DFT results

Crystal  Theory  Excess volume introduced by the dopant [Å^3]  Energy retained once the dopant has been removed [eV]  Magnitude of the volume change remaining once the dopant is removed [Å^3]
Al-on-Si substitution with 2 Ti and 4 Si neighbours in the film of the a-Ti<sub>0.50</sub>Si<sub>0.50</sub>-on-Si contact (site 1, sample 6)  r2SCAN  3.25  0.00073  0.15
a-Ti<sub>0.50</sub>Si<sub>0.50</sub>/Si (contact sample 14, dopant: Ga_Si, plane 3, site 4, NN: 4 Si)  r2SCAN  1.14  0.00019  0.16
Ga for Si in plane 4 (site 1, with 2 Ge and 2 Si as neighbours) at a contact of amorphous Ti0.50(Si,Ge)0.50 on Si0.5Ge0.5, sample 14  r2SCAN  1.12  0.00082  0.20
wide sample 3 of the a-Ti<sub>0.50</sub>(Si,Ge)0.50/Si<sub>0.5</sub>Ge<sub>0.5</sub> contact stack with B in place of Ge in the film (site 3, coordination shell of 4 Ti and 3 Si)  r2SCAN  -16.9  0.00029  0.20
Si-site Sb at the junction of amorphous Ti<sub>0.50</sub>(Si,Ge)0.50 with Si<sub>0.5</sub>Ge<sub>0.5</sub> (sample no. 11, layer 1, site no. 1, local environment: 2 Ge, 2 Si)  r2SCAN  8.96  0.00071  0.030
S dopant occupying Si site 1 in the amorphous Ti<sub>0.50</sub>Si<sub>0.50</sub> contact film on Si (wide sample 4, neighboring atoms: 2 Ti and 4 Si)  r2SCAN  4.56  -0.020  2.0
In for Ge in the film (site 17, with 5 Ti, 1 Ge and 3 Si as neighbours) at a contact of amorphous Ti0.50(Si,Ge)0.50 on Si0.5Ge0.5, wide sample 3  r2SCAN  6.41  0.00073  0.14
Se_Si at the a-Ti<sub>0.50</sub>Si<sub>0.50</sub>/Si contact (sample 3, plane 2, site 2, neighbours: 1 Ti, 4 Si)  r2SCAN  14.2  0.020  0.71
amorphous Ti<sub>0.50</sub>Si<sub>0.50</sub> contact on Si (sample 17) with C at void site 3 of the film, next to 3 Ti and 3 Si atoms  r2SCAN  0.211  0.00030  0.043
As dopant occupying Si site 11 in the amorphous Ti<sub>0.50</sub>Si<sub>0.50</sub> contact film on Si (wide sample 5, neighboring atoms: 4 Ti and 3 Si)  r2SCAN  3.76  0.00017  0.35
a-Ti<sub>0.33</sub>Si<sub>0.67</sub>/Si (contact sample 4, dopant: In_Si, plane 3, site 1, NN: 4 Si)  r2SCAN  6.37  0.0016  0.16
a-Ni<sub>0.50</sub>Si<sub>0.50</sub>/Si (contact sample 4, dopant: Sb_Si, plane 5, site 3, NN: 4 Si)  r2SCAN  8.18  0.00028  0.033
Ge-site P impurity in the amorphous overlayer of Ti<sub>0.50</sub>(Si,Ge)0.50/Si<sub>0.5</sub>Ge<sub>0.5</sub> contact sample #4 (site #6, neighbors Ti ×7, Ge ×1, Si ×1)  r2SCAN  0.234  0.00086  0.19
a-Zr<sub>0.50</sub>Si<sub>0.50</sub>/Si (contact sample 3, dopant: B_Si, plane 2, site 1, NN: 4 Si)  r2SCAN  -12.8  0.00015  0.072
P for Si in plane 3 (site 1, with 4 Si as neighbours) at a contact of amorphous Ti0.33Si0.67 on Si, sample 3  r2SCAN  -2.24  0.00054  0.25
a-Ti<sub>0.33</sub>Si<sub>0.67</sub>/Si (contact sample 4, dopant: Sb_Si, plane 3, site 1, NN: 4 Si)  r2SCAN  5.18  0.00033  0.014
Ge-site As impurity in the amorphous overlayer of Ti<sub>0.33</sub>(Si,Ge)0.67/Si<sub>0.5</sub>Ge<sub>0.5</sub> contact sample #2 (site #5, neighbors Ti ×5, Ge ×1, Si ×1)  r2SCAN  0.935  2e-05  0.038
a-Ti<sub>0.50</sub>Ge<sub>0.50</sub>/Ge (contact sample 4, dopant: In_Ge, plane 1, site 3, NN: 4 Ge)  r2SCAN  6.89  0.00050  0.10
a-Ti<sub>0.50</sub>Si<sub>0.50</sub>/Si (contact sample 10, dopant: B_Si, plane 3, site 1, NN: 4 Si)  r2SCAN  -11.4  0.0016  0.38
Ga for Si in plane 3 (site 1, with 2 Ge and 2 Si as neighbours) at a contact of amorphous Ni0.50(Si,Ge)0.50 on Si0.5Ge0.5, sample 1  r2SCAN  0.723  -0.0016  0.71
Sn_Si at the a-Ti<sub>0.50</sub>Si<sub>0.50</sub>/Si contact (sample 23, plane 2, site 3, neighbours: 2 Ti, 3 Si)  r2SCAN  8.09  0.00043  0.050
Se for Si in plane 1 (site 1, with 3 Ti, 2 Ge and 1 Si as neighbours) at a contact of amorphous Ti0.50(Si,Ge)0.50 on Si0.5Ge0.5, sample 2  r2SCAN  3.25  0.0030  1.0
wide sample 3 of the a-Ti<sub>0.50</sub>(Si,Ge)0.50/Si<sub>0.5</sub>Ge<sub>0.5</sub> contact stack with S in place of Ge in the film (site 3, coordination shell of 4 Ti and 3 Si)  r2SCAN  5.28  0.24  1.1
In_Si at the a-Mo<sub>0.33</sub>Si<sub>0.67</sub>/Si contact (sample 1, plane 2, site 3, neighbours: 1 Mo, 4 Si)  r2SCAN  12.6  -0.013  8.9
a-Mo<sub>0.33</sub>Si<sub>0.67</sub>/Si (contact sample 1, dopant: Al_Si, plane 4, site 1, NN: 4 Si)  r2SCAN  1.62  2e-05  0.028